Computed values

Formula	Space group	Case	Functional	Remark	net spin magnetic moment per cell [Bohr magnetons]	Maximum atom-resolved spin moment [Bohr magnetons]
Na₃OPS₃	Cmc2₁	neutral interstitial P (Pᵢ), 32-atom host supercell	PBEsol	-	1	0.231
thortveitite-type Mn₂O₇P₂	C2/m	Bi substitutional on Mn (Bi(Mn)), 1 of 8 replaced	optB86b-vdW	not the ground state	36	4.521
AgCo₂F₈Ga	Cmmm	neutral interstitial H (Hᵢ), 24-atom host supercell	LDA	not the ground state	11	2.424
FeLaO₃	Pnma	H substitutional on O (H(O)) (5-fold site), 1 of 24 replaced	HSE06	-	29	4.042